Simulation summary

| formula | system | method | remark | electronic energy of the quartet relative to the sextet [eV] |
|---|---|---|---|---|
| gaseous Cr(C6H6)⁻ | sextet, in loosely held pieces, anion of: (benzene)chromium | PBE0-D3(BJ)//ωB97X-D3(BJ) | the quartet is spin-contaminated, so the true gap may differ much | 0.65 |